ZnInGaO4 (R3m), Co-for-In substitution by DD-RSH-CAM (remark: this charge state isn't settled) => shortest Co–O separation, defect charge -1 2.18 Å, off-center distance of the Co dopant, charge state -1 0.00 Å
anatase TiO2 (I41/amd), Co on Ti's site by HSE06 hybrid DFT (remark: this charge state isn't settled) => shortest Co–O separation, defect charge +5 1.74 Å, off-center distance of the Co dopant, charge state +5 0.31 Å, shortest Co–O separation, defect charge +3 1.74 Å, off-center distance of the Co dopant, charge state +3 0.27 Å, shortest Co–O separation, defect charge -2 2.02 Å, off-center distance of the Co dopant, charge state -2 0.02 Å